DFT results

Zn2AuMg3 in No. 123, (110) face, 4.7 Å film; PBEsol (remark: doubtful: the cells may differ in a second way, such as a distortion that only some of them made, so their differences needn't come from the stated change); surface energy σ: 0.84 J/m²
Ga3Cu3Pd in No. 176, (0001) face, 10.4 Å film; PBEsol; surface energy σ: 1.14 J/m²
NpCs2Br6 in No. 225, (111) face, 19.0 Å film; r2SCAN (remark: doubtful: it includes the strain energy of another functional's geometry); surface energy σ: -0.19 J/m²
iron indium selenide in No. 121, (101) face, 5.1 Å film; r2SCAN; surface energy σ: 0.35 J/m²
AlFe2W in No. 123, (110) face, 4.0 Å film; HSE06 (remark: doubtful: it includes the strain energy of another functional's geometry); surface energy σ: 1.22 J/m²
gallium-III, (110) face, 14.0 Å film; LDA (remark: doubtful: it includes the strain energy of another functional's geometry); surface energy σ: 0.80 J/m²; vs experiment: Ga (Cmce): mean surface energy 0.767 J/m² (283 to 293 K)
SnMg2SiP4 in No. 82, (100) face, 5.8 Å film; r2SCAN+rVV10; surface energy σ: 0.96 J/m²
Au6La5Sr in No. 65, (100) face, 7.9 Å film; SG4 (remark: doubtful: it includes the strain energy of another functional's geometry); surface energy σ: 0.82 J/m²
Sn3ScMg2 in No. 65, (010) face, 7.1 Å film; PBEsol; surface energy σ: 0.55 J/m²
InRu2Ta in No. 225, (110) face, 4.5 Å film; PET-OMAD-S (machine-learned potential); surface energy σ: 1.97 J/m²
ScAsTe in No. 62, (010) face, 9.7 Å film; PBEsol; surface energy σ: 1.08 J/m²
SrNiAl2 in R3m, (11-20) surface, 6.3 Å film; PBEsol; surface energy σ: 1.10 J/m²
HgZn2Se2Te in P3m1, (11-20) surface, 6.3 Å film; r2SCAN; surface energy σ: 0.29 J/m²
In2IrBa in No. 160, (11-20) face, 7.0 Å film; HSE06 (remark: doubtful: it includes the strain energy of another functional's geometry); surface energy σ: 0.68 J/m²
SnCdGe2O6 in No. 15, (001) face, 10.5 Å film; LDA (remark: doubtful: it includes the strain energy of another functional's geometry); surface energy σ: 0.81 J/m²
RhNaRb2F6 in No. 225, (110) face, 6.0 Å film; LDA (remark: doubtful: it includes the strain energy of another functional's geometry); surface energy σ: 0.60 J/m²